| Formula | Space group | Method | Result |
|---|---|---|---|
| monoclinic V5TiC6 | #12 | r²SCAN | E_f -0.61 eV atom⁻¹ |
| orthorhombic BiLiSiO4 | #33 | r²SCAN | crystallographic density Dx 5.78 g/cm^3; energy above the convex hull of competing phases 26 meV per atom; cohesive energy 5.13 eV atom⁻¹ |
| rhombohedral Zr5C3N2 | #166 | r2SCAN+rVV10 | crystallographic density Dx 6.85 g/cm^3; energy above the convex hull of competing phases 8 meV per atom; cohesive energy 7.74 eV atom⁻¹; DOS(EF) 0.20 per eV per atom |
| tetragonal Al8CuY2 | #123 | r²SCAN | crystallographic density Dx 3.78 g/cm^3; energy above the convex hull of competing phases 51 meV per atom; cohesive energy 4.06 eV atom⁻¹; DOS(EF) 0.33 per eV per atom |